First-principles data

MgCl<sub>2</sub> (space group P4<sub>2</sub>/mnm, tetragonal) was studied in PBE+D3, where its CBM effective mass equals 0.36 m₀.
Within PET-OMat-S (machine-learned potential), WCo (space group Pm-3m, cubic) (lattice parameters set to TaCo values) is found to have a frequency of the highest optical mode at Γ in the computed cell of 97.38 cm-1.